compound & symmetry & case & theory & result \\
\hline
GaS & - & ultrathin sheet & HSE06@PBE & computed VBM–CBM gap 3.26 eV \\
CdCl2 & - & ultrathin sheet, +1% in-plane uniaxial strain perpendicular to the shortest lattice vector & hybrid DFT (HSE06) & computed minimum direct band gap 5.265 eV \\
Mg3HgS2Se2 & Cm & on the lattice of Cd3HgS2Se2 & DFT (r2SCAN) & m_e* 0.18 m0 \\
CuLi2Br3 & P-3m1 & - & hybrid DFT (HSE06) & computed minimum direct band gap 3.293 eV \\